Sc₂CrC₂ (space group C2/m)
functional: PBEsol+DMFT
largest persistent d-electron local moment in the paramagnet: 0.297 μB
instantaneous d-shell moment (maximum over sites): 1.861 μB
QP mass enhancement: 1.160

MnAgIn2Se4 (space group I-42m)
functional: PBEsol+DMFT
largest persistent d-electron local moment in the paramagnet: 4.364 μB
instantaneous d-shell moment (maximum over sites): 4.415 μB

Sc₃RhGaAl₂Sn₂ (space group Amm2), (010) slab, 6.0 Å film
functional: PBEsol+DMFT
largest persistent d-electron local moment in the paramagnet: 0.000 μB
instantaneous d-shell moment (maximum over sites): 1.173 μB
QP mass enhancement: 1.008

D019 Fe₃Sn (space group P6₃/mmc), Zn_{Fe} defect, 1 in 18
functional: PBEsol+DMFT
largest persistent d-electron local moment in the paramagnet: 1.930 μB
instantaneous d-shell moment (maximum over sites): 2.405 μB